Simulation summary

## Ti3TcRh2 (space group P4/mmm)
r2SCAN results
avg. Bader vol. (Ti): 9.5 Å^3
avg. Bader vol. (Tc): 19.8 Å^3
avg. Bader vol. (Rh): 20.1 Å^3

## YPdAg2 (space group Cmcm)
r2SCAN results
avg. Bader vol. (Y): 16.0 Å^3
avg. Bader vol. (Pd): 20.4 Å^3
avg. Bader vol. (Ag): 21.8 Å^3

## C5H5F3N2O3 (space group P21/c)
r2SCAN+rVV10 results
avg. Bader vol. (C): 6.3 Å^3
avg. Bader vol. (H): 2.7 Å^3
avg. Bader vol. (O): 17.8 Å^3
avg. Bader vol. (N): 13.6 Å^3
avg. Bader vol. (F): 15.0 Å^3

## Pt3Rh2Se10 (space group P-3m1)
r2SCAN+rVV10 results
avg. Bader vol. (Pt): 17.8 Å^3
avg. Bader vol. (Rh): 15.6 Å^3
avg. Bader vol. (Se): 21.9 Å^3

## ZrMn2BC (space group Cmcm)
r2SCAN results
avg. Bader vol. (Zr): 12.0 Å^3
avg. Bader vol. (Mn): 10.3 Å^3
avg. Bader vol. (B): 11.1 Å^3
avg. Bader vol. (C): 11.9 Å^3

## Li2IrPtCd2In2 (space group P-4m2)
r2SCAN results
avg. Bader vol. (Li): 3.5 Å^3
avg. Bader vol. (Ir): 25.3 Å^3
avg. Bader vol. (Pt): 25.4 Å^3
avg. Bader vol. (Cd): 19.2 Å^3
avg. Bader vol. (In): 20.1 Å^3

## MgAg14In (space group Amm2)
r2SCAN results
avg. Bader vol. (Mg): 6.2 Å^3
avg. Bader vol. (Ag): 18.3 Å^3
avg. Bader vol. (In): 20.3 Å^3

## Ba4PtCu3 (space group Pmm2)
r2SCAN results
avg. Bader vol. (Ba): 32.9 Å^3
avg. Bader vol. (Pt): 35.0 Å^3
avg. Bader vol. (Cu): 29.7 Å^3

## La8Bi3SbTe4 (space group R-3m)
r2SCAN+rVV10 results
avg. Bader vol. (La): 24.9 Å^3
avg. Bader vol. (Bi): 45.9 Å^3
avg. Bader vol. (Sb): 44.8 Å^3
avg. Bader vol. (Te): 44.0 Å^3

## C18H22N4O8 (space group P-1)
r2SCAN+rVV10 results
avg. Bader vol. (C): 9.5 Å^3
avg. Bader vol. (H): 4.1 Å^3
avg. Bader vol. (O): 17.0 Å^3
avg. Bader vol. (N): 13.2 Å^3

## Tl2YUS4 (space group P2/m)
r2SCAN+rVV10 results
avg. Bader vol. (Tl): 29.9 Å^3
avg. Bader vol. (Y): 14.7 Å^3
avg. Bader vol. (U): 20.9 Å^3
avg. Bader vol. (S): 29.0 Å^3

## Cu5Si2 (space group Cmcm)
r2SCAN results
avg. Bader vol. (Cu): 11.7 Å^3
avg. Bader vol. (Si): 14.4 Å^3